| compound | symmetry | functional | result |
|---|---|---|---|
| Li2LaBiSe4 | No. 10 | HSE06 hybrid DFT | calculated minimum direct energy gap 2.57 eV; calculated band gap with SOC 1.50 eV; calculated spin-orbit-corrected direct band-gap energy 1.99 eV |
| YAg5Cl8 | No. 82 | HSE06 hybrid DFT | calculated minimum direct energy gap 3.56 eV; calculated band gap with SOC 3.28 eV |